Calculated properties

- Si(100)-(2×1), with one H on each dimer atom, etch step (*Si)2(*SiH)SiF + HF(g) + NH3(g) → (*Si)2SiF2 + *SiH2 + NH3(g) (HF breaking the Si-Si dimer bond, with NH3 as the proton's relay), 1.18 nm² cell: rev-vdW-DF2//r2SCAN+rVV10 (remark: r2SCAN+rVV10 missed its lab check on barriers; a higher saddle may lie on the way; the saddle covers only a later part of the step; the saddle covers only part of the step) backward barrier from the adsorbed product state 1.15 eV
- SiO2(101) surface in the α-cristobalite phase with a silanol number of 4.9 OH/nm² (single silanols), etch step (*O)3Zr(OH) + HF(g) + H2O(g) → (*O)3ZrF + H2O(g) + H2O(g) (HF replacing OH, with H2O as the proton's relay; Zr in place of the reacting Si atom), cell area 1.63 nm²: rev-vdW-DF2//r2SCAN+rVV10 (remark: r2SCAN+rVV10 missed its lab check on barriers; a barrierless path may exist; a higher saddle may lie on the way; the saddle covers only a later part of the step; the saddle covers only part of the step; the saddle may be that of another motion) backward barrier from the surface-bound products 0.06 eV